Simulation summary

According to r²SCAN+rVV10 with HSE06 band edges, AlInAs$_{2}$(100) (P$\bar{4}$m2) [zincblende (110)] deposited on K$_{3}$Bi(10$\bar{1}$0) (P6$_{3}$/mmc), lattice match 2 has a valence band step from K$_{3}$Bi to AlInAs$_{2}$ of -1.19 eV and a conduction band step from K$_{3}$Bi to AlInAs$_{2}$ of 0.0336 eV.